Simulation summary

RPBE//r2SCAN+rVV10 gives the reaction BuSH → SBu* + H* (by S-H scission; BuSH = butanethiol) on clean Ru(10-10) surface (0.92 nm² cell) (remark: not checked against measurements; its electronic state is in doubt; r2SCAN+rVV10's magnetism here may be an artefact) an energy of the adsorbed products relative to the separated reactants of -1.56 eV.
optB88-vdW//rev-vdW-DF2 predicts that NH2NH(ads) → NH2(ads) + NH(ads) on Mo(321) (remark: not checked against measurements) has a reaction energy with each species adsorbed separately of -2.76 eV.